reactant complex of the gas-phase reaction CH3C(O)OH + SiF(OSiH3)3 → HF + Si(OSiH3)3(OC(O)(CH3)), singlet; second reactant: a molecular model of a fluoride; surface modeled: silica; PW6B95-D3(BJ)//ωB97X-D3(BJ) (remark: not checked against measurements); relative enthalpy ΔH at 298 K (isolated reactants taken as zero): -37.6 kJ/mol
reaction Ru(Cp)* + O* → Ru* + cyclo[CH(O)CHCHCHCH]* on Ru(10-15); optB88-vdW//rev-vdW-DF2 (remark: the same calculation in rev-vdW-DF2 missed its lab check; the saddle is only one stage's, and another may be higher; the barrier may be far too high, as the path may not begin at the reactant's lowest pose; DFT didn't follow the whole path); activation energy Ea (reference: reactants adsorbed separately): 2.34 eV
(001)-oriented monoclinic ZrO₂ after surface hydroxylation (7.5 × 10¹⁴ OH/cm² in bridging sites), surface O atom (bonded to H and 2 Zr, and to Mo of the adsorbate; 0.1 Å above the adsorbate-free surface's top heavy atom) beside the adsorbed product of the step O-H* + MoO2Cl2 → O-MoO2Cl* + HCl, coverage 0.93 per nm²; HSE06 ΔSCF on r²SCAN+rVV10 geometries (remark: its lab check passed, but had no case like this; the product may have lower forms); O 1s BE (vs. E_vac of the adsorbate-free surface, one-point calibration to experiment): 537.16 eV; EB(O 1s) − EB(substrate O 1s): 2.11 eV
Cl transfer from TiCpCl3* to Al(CH₃)₂* giving TiCpCl2* and Al(CH₃)₂Cl* on Al-terminated γ-TiAl(110); RPBE//rev-vdW-DF2 (remark: this method puts whole depositions too far uphill; may include the slab's own magnetism); reaction energy relative to isolated adsorbed species, without coadsorbate interactions: -0.70 eV
zinc-blende AlAs (space group F-43m), N on As's site, neutral, 1e20 defects/cm³; r²SCAN + T-matrix and Boltzmann transport (remark: this method missed its lab check); phonon thermal conductivity at 300 K with the defect's mass mismatch but unchanged force constants: 59.2 W m⁻¹ K⁻¹; lattice thermal conductivity at 300 K with defect scattering from force-constant changes only: 56.5 W m⁻¹ K⁻¹
a single W adatom on Cu(110); transition-state theory on r²SCAN+rVV10 (remark: this method missed its lab check on barriers; the adatom is metastable, as it's lower once it enters or rearranges the surface; functionals disagree on its spin; the prefactor is assumed, and may be tenfold off; only a scale, as the barrier is under 3 kT); exchange rate per path with a surface atom at 250 °C: 3.3e+11 s⁻¹; exchange rate per path with a surface atom at 400 °C: 5.5e+11 s⁻¹
H⁺ release from aqueous [VOF₂(HF)(H₂O)₂]⁺ to form dissolved [VOF₃(H₂O)₂]; DLPNO-CCSD(T)/CBS//B3LYP-D4 plus ωB97M-V/SMD solvation with no outer waters and a literature proton hydration energy (remark: the same calculation in ωB97M-V/SMD missed its lab check; the method's mean absolute error on like measurements is 4.4 log units); acidity constant pK_a at 25 °C: -18.2
surface-hydroxylated m-HfO₂(1̄11) (2.3 OH_t and 2.3 OH_br per nm²), surface Hf atom (bonded to 6 O, and to N of the adsorbate; 1.7 Å below the adsorbate-free surface's top heavy atom; one of 2 alike) beside the adsorbed product of the step O-Hf(NMe2)3* → O-Hf(NMe2)(NMeCH2)* + HNMe2 (earlier: Hf(NMe2)4 binds at O-H and loses NMe2 as HNMe2), coverage 0.76 per nm²; PBEsol ΔSCF on r²SCAN+rVV10 geometries (remark: its lab check passed, but had no case like this; its calibration, in a metal, may not carry over; the product may have lower forms; less sure for a transition metal in a compound); Hf 4f7/2 BE (vs. E_vac of the adsorbate-free surface, one-point calibration to experiment): 20.81 eV